Simulation summary

With transition-state theory on ωB97M-V//r2SCAN+rVV10, we obtain for the reaction GeCl4 → GeCl3* + Cl* on dried non-crystalline SiO2 featuring exposed, strained Si sites and free OH groups at an areal density of 1.4 nm⁻² (1.45 nm² cell, gas at 10 Pa) (remark: r2SCAN+rVV10 missed its lab check on sticking probabilities; one patch of a glass that a learned potential made; the slab has a lower form; with estimated vibrations) a log10[k(250 °C)/s⁻¹] for the adsorbed precursor state reacting of 6.1.